Compound & Space group & Case & Theory & Remark & Result \\
\hline
monoclinic ZrO2(-111) hydroxylated to 4.5 bridged OH groups/nm² & - & surface O atom (bonded to H and Zr, and to Si of the adsorbate; 0.2 Å above the adsorbate-free surface's top heavy atom) beside intact adsorbed SiH2Cl2, coverage 0.75 × 10¹⁴ cm⁻² & PBEsol ΔSCF on r2SCAN+rVV10 geometries & its lab check passed, but had no case like this; at best metastable, as a reacted form is lower; a bond of the surface opens & O 1s core-level binding energy (CLBE, from the surface's pre-adsorption vacuum level, aligned to one measured peak) 536.95 eV; O 1s relative binding energy (substrate line set to zero) 2.12 eV \\
amorphous Ga2O3 & - & O atom (bonded to 4 Ga; 3.46 Å from the defect) at interstitial H (charge -1; as H on metal; nearest metals Ga at 1.6 Å, Ga at 1.8 Å, Ga at 2.8 Å, Ga at 2.9 Å and Ga at 3.0 Å) & HSE06 on r2SCAN geometries & such values missed their lab check; a learned potential made the glass; usually not the lowest form at this charge & ¹⁷O QCC (C_Q) 3.37 MHz \\
gaseous IrClBr3 & - & name: tribromochloroiridium & G0W0@ωB97X-D3(BJ)//ωB97X-D3(BJ) & not checked against measurements; a ground state's spin is unsure & BE of occupied level 19 (levels counted from the highest, degeneracies grouped) 25.1 eV \\
the reaction BH3* + F* → BH2* + HF* on Mo(321) precovered with 10.8 F per nm² & - & 1.11 nm² cell & harmonic transition-state theory on optB88-vdW//rev-vdW-DF2 & the same calculation in rev-vdW-DF2 missed its lab check on clean surfaces' barriers & 300 °C reverse rate constant per site at unit coverages, log10(k/s⁻¹) 8.3 \\
defective BaZrO3 (perovskite, 8 f.u. cell, 1 Zr vacancy + 2 O vacancies) & - & lowest in energy of the configurations tested, no applied stress, space group Pm, referred to pseudocubic axes a ≤ b ≤ c & LDA & not checked against measurements & lattice parameter a 4.110 Å; b 4.114 Å; c 4.183 Å; cell volume per formula unit 70.72 Å^3; mean metal–anion–metal bridging angle between octahedra 166.6 deg; largest departure of a unit-cell angle from 90° 0.4 deg \\
amorphous oxide of In and Ga in the atomic ratio 1:2 & - & H atom (neighbours Ga at 1.53 Å (which has 3 O); nearest O at 2.35 and 2.37 Å) at an O vacancy holding two H (charge +2; as one H on metal and a hydroxyl; the missing O was bonded to 2 In and 1 Ga; nearest metals Ga at 1.9 Å, In at 2.3 Å, In at 2.4 Å, In at 3.4 Å and Ga at 3.5 Å) & r2SCAN & such values missed their lab check, which had only other elements; a learned potential made the glass; includes a lasting rearrangement of the glass & ²H C_Q 0.082 MHz; quadrupole asymmetry parameter η 0.08 \\
metathesis reaction CuI + SiCl4 → CuCl + SiCl3I in the gas phase & - & - & ωB97X-D3(BJ) & - & ΔS_rxn at 298 K and 1 bar 12.9 J/(mol K); zero-point energy difference (products minus reactants) -1.3 kJ mol⁻¹ \\
Sn cluster of 4 atoms on β-Si3N4(10-10) carrying 4.5 NH2/nm² and 4.5 NH/nm² & - & best structure from the search, no reaction with the substrate & PBEsol & the same calculation in r2SCAN+rVV10 missed its lab check; may include a change of the surface itself; the program warned about an electronic state & binding energy per atom relative to free atoms (positive = bound) 2.76 eV \\
*RhCl(PF3)2 → *Rh(PF3)2 + *Cl on Rh(111) predosed with aluminum to 11.4 atoms nm⁻² & - & surface cell area 1.57 nm² & rev-vdW-DF2 & this method missed its lab check on clean surfaces' barriers; the surface itself rearranges; counts from the reactant's rearranged layer; the top may be too high, as its layer is in a higher form than the reactant's; the search may have missed a lower arrangement of the layer & apparent activation energy relative to the gas-phase reactant -4.43 eV \\
gas-phase ligand exchange MoCp2Cl2 + AlH3 → MoHCpCl2 + AlH2Cp & - & - & transition-state theory with Eckart tunneling on ωB97M-V//ωB97X-D3(BJ) & not checked against measurements; a lower saddle may exist; needs a change of spin, so may be far slower; another path, which needs no crossing of spins, may set the rate & log10 of the per-collision reaction efficiency for the triplet channel at 100 °C in the high-pressure limit -7.7; log10 of the per-collision reaction efficiency for the triplet channel at 200 °C in the high-pressure limit -7.0; log10 of the per-collision reaction efficiency for the triplet channel at 300 °C in the high-pressure limit -6.5; log10 of the per-collision reaction efficiency for the triplet channel at 400 °C in the high-pressure limit -6.2 \\
Ge(100)-(2×1) with 0.5 ML SH and 0.5 ML H (one of each on every dimer, SH all on one side of the row) & - & band of the symmetric N-C stretch of CH3 bonded to N (3 modes per cell) at the reacting site after the step S-H* + Hf(NMe2)4 → S-Hf(NMe2)3* + HNMe2, cell area 1.3 nm² & PBEsol & not checked against measurements; the product may have lower forms; rough, from few k-points & IIR per cell (in-plane, x + y) 310 km/mol \\
an N vacancy with added H near the interface of Al2SiO5 on GaN(0001) & - & 1.5 Å into the GaN from interface 1, the Ga face, (0001), of GaN against Al2SiO5 & HSE06 & one site in one model; shallow levels aren't counted; the passivant doesn't stay bonded at the defect; includes a wider rearrangement of the stack; its depth differs with its charge & equilibrium charge state with EF = E_VBM of GaN 4 e; stable charge state at the CBM of GaN 0.00 e \\
amorphous In-Ga oxide (In:Ga = 2:1) & - & O atom (bonded to 2 In and 1 Ga; 3.70 Å from the defect) at interstitial H (charge +1; as a hydroxyl; nearest metals Ga at 2.4 Å, In at 2.6 Å, Ga at 2.7 Å, In at 2.7 Å and Ga at 2.8 Å) & LAK on r2SCAN geometries & such values missed their lab check; a learned potential made the glass & ¹⁷O QCC (C_Q) 5.55 MHz \\
diamond(111) with each outermost C atom bearing one H & - & ordered monolayer of the alkene C14H28 (C-H* + R-CH=CH2 → C-CH2CH2R*, R = dodecyl), packing density 4.56 molecules/nm², 1 per supercell & r2SCAN+rVV10 on rev-vdW-DF2 geometries & this kind of calculation missed its lab check; such changes were mostly too negative & coating-induced work function change Δφ from the vacuum level shift under flat-band conditions -0.40 eV \\
aqueous conversion of [Co(C4H3O6)(H2O)3] (octahedral, singlet, ligand bound by 1 alcohol O and 2 carboxyl O, protonated at alcohol O) to [Co(C4H3O6)(H2O)3] (octahedral, quintet, ligand bound by 1 alcohol OH and 2 carboxyl O, protonated at coordinated alcohol O) & - & ligand, in any protonation state: L-tartrate & LC-ωPBE-D3(BJ)/SMD//B3LYP-D4 with no outer waters & not checked against measurements & ΔG° at 25 °C 58.0 kJ mol⁻¹ \\
single W adatom on Mo-substituted Ru(0001) (Mo in 1/4 of the top layer) & - & - & PBEsol & the same calculation in r2SCAN+rVV10 missed its lab check on metal adatoms; the added element's arrangement is assumed & energy change on adsorbing an isolated atom on the surface (negative if bound) -7.834 eV \\
Si(100)-2×1 with both atoms of every dimer capped by a single H & - & reaction Si-H* + VO(OiPr)3 → Si-VO(OiPr)2* + iPrOH (ligand exchange on a hydrogen-ended surface), 1.18 nm² surface cell & HSE06-D3(BJ)//r2SCAN+rVV10 & not checked against measurements & adsorption energy of the reactant before it reacts (negative values mean binding) -0.87 eV; overall reaction energy, from separated reactants to separated products 0.23 eV; E_rxn at the most stable site found (separated products vs. separated reactants) 0.07 eV; E_rxn with the gaseous product still adsorbed, relative to the separated reactants 0.04 eV; desorption energy of the gas-phase product 0.19 eV \\
α-cristobalite SiO2(101) with a single-silanol surface concentration of 4.9 × 10¹⁴ cm⁻² & - & reaction O-SiH2(SiH3)* + NH3 → O-SiH2(NH2)* + SiH4 (co-reactant's ligand exchange; following O-H* + Si3H8 → O-SiH2(SiH3)* + SiH4; the grafted Si is bonded to one O of the surface), 1.63 nm² supercell & r2SCAN+rVV10 & - & E_HOMO − E_vac of the slab before the reaction step -7.14 eV; vacuum-aligned lowest empty level of the slab before the surface reaction -1.45 eV; Δμz per cell at the TS relative to the surface before reaction (z along the outward normal) 0.03 e Å \\
Ta2N (ditantalum nitride) & P-3m1, trigonal & free-standing 0.62 nm diameter [10-10] nanowire, periodic Ta8N4 cell of 12 atoms, current parallel to the wire, at 300 K & RPBE on rescaled r2SCAN geometries & not checked against measurements; very sensitive to the Fermi level & Sharvin conductance 1.96 G₀; Sharvin conductance per unit area 0.496 ×10¹⁵ S/m²; conductance per unit cross section relative to bulk in the ballistic limit 0.727; (σ/τ)/(σ/τ)_bulk at equal constant τ 0.353; G↑/(G↑ + G↓) in the ballistic limit (↑ = majority spin) 54 % \\
chlorinated rutile TiO2(110), with 2.6 terminal Cl and 2.6 bridging Cl per nm² & - & recoil ejection of O from the surface, O atom 1.26 Å below the topmost atom, with 2 O-Ti bonds to the surface, 8.582 eV recoil along the outward surface normal, 1.15 nm² cell, 0 K, single trajectory & r2SCAN molecular dynamics & - & maximum restoring force on the O atom 6.62 eV/Å; displacement of O along the outward surface normal at the maximum restoring force 0.71 Å; trajectory angle to the surface normal upon detachment of the oxygen 11 deg; lateral kinetic energy of the O atom as it clears the surface 0.02 eV; kinetic energy of the substrate when O clears the surface 0.55 eV; max. displacement in the slab as the O gets clear 0.26 Å \\
Al on Hf's site near the interface of monoclinic HfO2(001) on amorphous SiO2 & - & 0.6 Å into the monoclinic HfO2 from interface 2, at a site bonded to 7 O & TASK & one site in one model; shallow levels aren't counted & favoured charge state with the Fermi level at the valence band edge of monoclinic HfO2 0.00 e; defect charge state favoured when the Fermi level sits at the conduction-band minimum of m-HfO2 -1 e \\
bilayer of PtSSe (Se-Pt-S from the bottom) on H-MoTe2 in AbA BcA stacking & - & anion positions in capital letters, lowest plane first, strained to remove the lattice mismatch & LDA & not checked against measurements & d_int (distance between the layers' facing atomic planes) 3.034 Å; electrostatic potential step Δφ across the slab (vacuum above minus below) -964.2 mV; rigid-layer shear mode frequency 20.0 1/cm; LB mode frequency (rigid-layer approximation) 26.6 1/cm \\
wurtzite aluminum nitride & P63mc, hexagonal & Ti-Sc pair (Ti_Al–Sc_Al), charge 0, spin 1/2, about Cs symmetry, nucleus: Sc with 4 N at 2.03 to 2.09 Å, part of the defect, 3.12 Å from the atom with the most spin & r2SCAN on HSE06 geometries & transition-metal guests' couplings missed their lab check & isotropic component of the ⁴⁵Sc hyperfine interaction -5.06 MHz; anisotropic hyperfine constant b of ⁴⁵Sc (A∥ = a + 2b) 3.23 MHz \\
a-ZrO2/a-Al2O3 stack & - & O atom (bonded to 3 Zr at 2.05 to 2.11 Å; 2.3 Å from the defect's centre; 1.6 Å into the amorphous ZrO2 from the interface) at an O vacancy (charge -1; spin moment 1 μB; 1.9 Å into the amorphous ZrO2 from the interface) in a stack & HSE06 ΔSCF & atoms' shifts narrowly missed their lab check; one small model of the interface; the mean of any spin-split line & O 1s CLS vs. mean BE inside defect-free a-ZrO2 -0.03 eV \\